{"formula": "amorphous In-W-Zn oxide (In:W:Zn = 3:1:2)", "xc": "r²SCAN", "remark": "a learned potential made the glass; not checked against measurements; sensitive to soft modes", "ionic part of the static dielectric constant": 14.8}
{"formula": "amorphous Ga–Zn mixed oxide, Ga:Zn = 5:1 in at.%", "xc": "r²SCAN", "remark": "a learned potential made the glass; sensitive to soft modes", "ionic part of the static dielectric constant": 7.8}
{"formula": "amorphous InGaZnO4 (cooled at 270 K/ps)", "xc": "r²SCAN", "remark": "a learned potential made the glass; sensitive to soft modes", "ionic part of the static dielectric constant": 8.7}
{"formula": "amorphous Ga–Zn mixed oxide, Ga:Zn = 1:1 in at.%", "xc": "r²SCAN", "remark": "a learned potential made the glass; sensitive to soft modes", "ionic part of the static dielectric constant": 7.5}
{"formula": "amorphous In-Mg oxide (In:Mg = 5:1)", "xc": "r²SCAN", "remark": "a learned potential made the glass; not checked against measurements; sensitive to soft modes", "ionic part of the static dielectric constant": 10.7}
{"formula": "amorphous In-Ga oxide (In:Ga = 2:1)", "xc": "r²SCAN", "remark": "a learned potential made the glass; sensitive to soft modes", "ionic part of the static dielectric constant": 11.0}
{"formula": "amorphous quaternary In-Sn-Zn-O oxide, In:Sn:Zn = 1:1:1 by atom count", "xc": "r²SCAN", "remark": "a learned potential made the glass; not checked against measurements; sensitive to soft modes", "ionic part of the static dielectric constant": 11.1}
{"formula": "amorphous In–Zn mixed oxide, In:Zn = 1:2 in at.%", "xc": "r²SCAN", "remark": "a learned potential made the glass; sensitive to soft modes", "ionic part of the static dielectric constant": 10.1}